Simulation summary

- reaction of AlCl2F with HF to form AlClF2 and HCl in the gas phase: r2SCAN-D4//ωB97X-D3(BJ) H(products) − H(reactants) at 298 K -25.8 kJ/mol
- the gas-phase ligand exchange WHCl5 + SiH4 → WH2Cl4 + SiH3Cl: PBE0-D3(BJ)//ωB97X-D3(BJ) (remark: not checked against measurements) H(products) − H(reactants) at 298 K -50.4 kJ/mol
- RhCl(CO)2 + H2S → RhH(SH)Cl(CO)2 (gas phase, oxidative addition): r2SCAN-D4//ωB97X-D3(BJ) (remark: the same calculation in ωB97M-V missed its lab check on transition metals' reaction enthalpies) H(products) − H(reactants) at 298 K -58.9 kJ/mol
- gas-phase oxidative addition of HBr to the acetylacetonate complex Rh(C2H4)(acac), yielding the bromine-bearing product RhH(C2H4)(acac)Br, acac: acetylacetonate: r2SCAN-D4//ωB97X-D3(BJ) (remark: the same calculation in ωB97M-V missed its lab check on transition metals' reaction enthalpies) H(products) − H(reactants) at 298 K -163.9 kJ/mol
- vapor-phase ligand metathesis of In(CH3)3 with TiCl4 giving In(CH3)2Cl and Ti(CH3)Cl3: PBE0-D3(BJ)//ωB97X-D3(BJ) (remark: not checked against measurements) H(products) − H(reactants) at 298 K -8.2 kJ/mol
- gas-phase abstraction reaction of Cl atoms with Al(C2H5)3 to give Al(CH3CH)(C2H5)2 and HCl: CCSD(T)//ωB97X-D3(BJ) H(products) − H(reactants) at 298 K -41.5 kJ/mol
- the gas-phase oxidative addition Ru(CO)3 + PH3 → RuH(PH2)(CO)3: PBE0-D3(BJ)//ωB97X-D3(BJ) (remark: the same calculation in ωB97M-V missed its lab check on transition metals' reaction enthalpies) H(products) − H(reactants) at 298 K -168.9 kJ/mol
- insertion reaction WO2Cl2 + GeH2 → WO2(GeH2Cl)Cl in the gas phase: r2SCAN-D4//ωB97X-D3(BJ) (remark: the same calculation in ωB97M-V missed its lab check on transition metals' reaction enthalpies) H(products) − H(reactants) at 298 K -133.8 kJ/mol
- PtCl2(CO) + HBr → PtHBrCl2(CO) (gas phase, oxidative addition): CCSD(T)//ωB97X-D3(BJ) (remark: the same calculation in ωB97M-V missed its lab check on transition metals' reaction enthalpies) H(products) − H(reactants) at 298 K -29.8 kJ/mol
- insertion reaction WOF4 + SiHCl → WO(SiHClF)F3 in the gas phase: PBE0-D3(BJ)//ωB97X-D3(BJ) (remark: the same calculation in ωB97M-V missed its lab check on transition metals' reaction enthalpies) H(products) − H(reactants) at 298 K -202.2 kJ/mol
- gas-phase ligand exchange Ni(tmeda)Cl2 + SiH2I2 → Ni(tmeda)ClI + SiH2ClI, tmeda: tetramethylethylenediamine: PW6B95-D3(BJ)//ωB97X-D3(BJ) (remark: not checked against measurements) H(products) − H(reactants) at 298 K -29.8 kJ/mol
- vapor-phase ligand metathesis of WH(CH3)5 with AlH3 giving WH2(CH3)4 and AlH2(CH3): CCSD(T)//ωB97X-D3(BJ) (remark: not checked against measurements) H(products) − H(reactants) at 298 K -47.2 kJ/mol
- gas-phase reaction Si(CH3)3(N(CH3)2) + PH3 → CH3Si(CH3)2PH2 + HN(CH3)2: PBE0-D3(BJ)//ωB97X-D3(BJ) H(products) − H(reactants) at 298 K 26.1 kJ/mol
- gas-phase ligand exchange Co(EtCp)2 + AlH3 → CoH(EtCp) + AlH2(EtCp): PBE0-D3(BJ)//ωB97X-D3(BJ) (remark: not checked against measurements) H(products) − H(reactants) at 298 K 65.3 kJ/mol
- gas-phase ligand exchange Ni(CH2CHCH2)Cp + Al(C2H5)3 → Ni(C2H5)Cp + Al(CH2CHCH2)(C2H5)2: CCSD(T)//ωB97X-D3(BJ) (remark: not checked against measurements; a large T1 diagnostic) H(products) − H(reactants) at 298 K 93.6 kJ/mol
- vapor-phase ligand metathesis of InH(CH3)2 with AlH3 giving InH2(CH3) and AlH2(CH3): PBE0-D3(BJ)//ωB97X-D3(BJ) (remark: not checked against measurements) H(products) − H(reactants) at 298 K -25.5 kJ/mol
- the gas-phase protolysis GaF3 + (CH3)2NNH2 → Ga(CH3N(CH3)NH)F2 + HF: CCSD(T)//ωB97X-D3(BJ) H(products) − H(reactants) at 298 K 19.4 kJ/mol
- B(CH3)3 + OH → B(CH2)(CH3)2 + H2O (abstraction, gas phase): PBE0-D3(BJ)//ωB97X-D3(BJ) H(products) − H(reactants) at 298 K -88.5 kJ/mol
- reaction of AlF3 with CH3SH to form Al(CH3S)F2 and HF in the gas phase: PBE0-D3(BJ)//ωB97X-D3(BJ) H(products) − H(reactants) at 298 K 63.5 kJ/mol
- gas-phase reaction Ru(acac)2(CO) + SiH3NHSiH3 → RuH(N(SiH3)2)(acac)2(CO), second reactant: a molecular model of an imide bridge; surface modeled: silicon nitride; acac: acetylacetonate: PBE0-D3(BJ)//ωB97X-D3(BJ) (remark: not checked against measurements; a species has a lower, rearranged form; the path may end in a higher isomer of the product) H(products) − H(reactants) at 298 K 90.9 kJ/mol
- gas-phase protolysis MoCp2Cl2 + CH3OH → Mo(CH3O)CpCl2 + CpH: r2SCAN-D4//ωB97X-D3(BJ) (remark: the same calculation in ωB97M-V missed its lab check on transition metals' reaction enthalpies) H(products) − H(reactants) at 298 K 32.9 kJ/mol
- insertion reaction SiCl(CH3)3 + SiHCl → CH3Si(CH3)2SiHCl2 in the gas phase: PBE0-D3(BJ)//ωB97X-D3(BJ) H(products) − H(reactants) at 298 K -190.5 kJ/mol
- vapor-phase ligand metathesis of TiHI3 with SiH4 giving TiH2I2 and SiH3I: ωB97M-V//ωB97X-D3(BJ) (remark: not checked against measurements) H(products) − H(reactants) at 298 K 103.3 kJ/mol, Gibbs free energy of reaction at 100 °C and 1 bar 92.6 kJ/mol, Gibbs free energy of reaction at 200 °C and 1 bar 88.9 kJ/mol, Gibbs free energy of reaction at 300 °C and 1 bar 84.9 kJ/mol, Gibbs free energy of reaction at 400 °C and 1 bar 80.8 kJ/mol
- reaction of WO(CH3O)2F2 with CH3OH to form WO(CH3O)3F and HF in the gas phase: ωB97M-V//ωB97X-D3(BJ) (remark: this method missed its lab check on transition metals' reaction enthalpies) H(products) − H(reactants) at 298 K 20.0 kJ/mol, Gibbs free energy of reaction at 100 °C and 1 bar 29.5 kJ/mol, Gibbs free energy of reaction at 200 °C and 1 bar 32.3 kJ/mol, Gibbs free energy of reaction at 300 °C and 1 bar 35.0 kJ/mol, Gibbs free energy of reaction at 400 °C and 1 bar 37.7 kJ/mol